HfSnS2Te2 (P-3m1), +2% biaxial strain parallel to (0001) by r²SCAN+D3(BJ) → perpendicular strain ε⊥ along the (0001) normal -1.463 %
Ga2B5N6P (R3m), +1% biaxial strain parallel to (0001) by DFT-r2SCAN → a-axis length 2.879 Å, c-axis length 49.21 Å, ρ 4.349 g/cm^3, avg. NN distance rNN 1.639 Å, shortest center-to-vertex distance in the B coordination polyhedron 1.505 Å, maximum first-shell bond length around boron 1.743 Å
L12 AgCu3 (Pm-3m) by DFT-PBEsol (remark: without LO-TO splitting) → ω_max(Γ) 231 cm^-1
SbSe (P-3m1) by rev-vdW-DF2 → ρ 5.994 g/cm^3, avg. NN distance rNN 2.873 Å, a-axis length 4.119 Å, c-axis length 22.71 Å, mean first-shell distance at the Se site 2.923 Å
SrB2S4 (Cccm) by BEEF-vdW (remark: without LO-TO splitting) → ω_max(Γ) 777 cm^-1
ZrPdAuIn (F-43m), +2% biaxial strain parallel to (111) by DFT-HSE06 → density of electronic states g(E) within roughly 0.2 eV on either side of the Fermi level 0.336 states/eV per atom, Fermi velocity averaged over the Fermi surface 7.536 10⁵ m/s
W5Rh (P4/mmm) by DFT-HSE06 → density of electronic states g(E) within roughly 0.2 eV on either side of the Fermi level 0.635 states/eV per atom
ScTiO3 (Pmn2_1) by MACE-MPA-0+D3(BJ) (machine-learned potential) → Voigt–Reuss–Hill shear modulus 97.23 GPa, Young's modulus (Voigt–Reuss–Hill average) 249.1 GPa, Poisson's ratio (Voigt–Reuss–Hill average) 0.281, longitudinal sound velocity vl (polycrystalline) 8.152 km/s, shear sound speed (polycrystalline) 4.500 km/s, Debye temperature derived from elastic moduli 699.0 K